DFT results

crystal	system	theory	remark	shortest distance from the molecule's Cl to the surface's Ru [Å]	shortest distance from the molecule's Hf to the surface's Ru [Å]	shortest distance from the molecule's Hf to an inhibitor's N [Å]	height of the precursor's Hf above the undisturbed layer's top heavy atom [Å]	net Bader charge of the adsorbed molecule [e]
bare Ru(0001)	HfCl4 adsorbed on a full inhibitor layer of pyridine (bound by pyridine → pyridine*; 2.5 per nm²), 1.57 nm² cell	r²SCAN+rVV10	the inhibitors move aside, over an unknown barrier	2.43	2.86	2.20	0.5	-0.27